Calculated properties

- clean silicon (111) surface with a 2×2 array of adatoms, reaction SbCl3(g) → SbCl2* + Cl* (dissociative adsorption; SbCl2 goes to the Si rest atom and Cl to the Si adatom) at an adatom and the nearest rest atom (bare Si and bare Si), 1.54 nm² supercell: r2SCAN+rVV10 transition-state interatomic distance of the Sb–Si bond made in the reaction 3.18 Å, transition-state interatomic distance of the Cl–Si bond made in the reaction 2.94 Å, transition-state interatomic distance of the Sb–Cl bond broken in the reaction 2.44 Å, lower bound on the size of the imaginary frequency along the reaction coordinate at the TS 24 cm⁻¹